{"formula": "Na2Li2SrP2", "sg": "R-3m, no. 166", "xc": "LC-ωPBE", "theoretical band gap [eV]": 6.20}
{"formula": "VPt2Se6", "sg": "P-3m1", "case": "on the lattice of VPt2S6", "xc": "rev-vdW-DF2", "theoretical band gap [eV]": 0.00}
{"formula": "CaSnCl4", "sg": "C2/m, no. 12", "xc": "DD-RSH-CAM", "theoretical band gap [eV]": 4.85}
{"formula": "Cu9Ni2Au", "sg": "P4/mmm, no. 123", "xc": "DFT (PBEsol)", "theoretical band gap [eV]": 0.00}